formula, space group, system, theory, result
WGe2SiO8, P3, -, SevenNet-0 (machine-learned potential), lowest zone-center optical phonon frequency (negative if imaginary) -121.2 cm-1
LaYO3, P-3m1, -3% biaxial strain in the (0001) plane, GGA-PBEsol, cell volume per atom 14.2 Å³/atom
KBiZr2O6, C2/m, +1.5% biaxial strain in the (010) plane, MACE-MPA-0 (machine-learned potential), cell volume per atom 19.3 Å³/atom
InAlN2, R-3m, -0.5% biaxial strain in the (0001) plane, GGA-PBEsol, "energy difference ΔE with respect to the unstrained lattice 0.896 meV atom⁻¹; average in-plane normal stress (+ tensile, − compressive) -2.593 GPa"